First-principles data

* NaCa$_{3}$Si$_{8}$ (R-3m): r²SCAN G-modulus 47 GPa, modulus of elasticity 112 GPa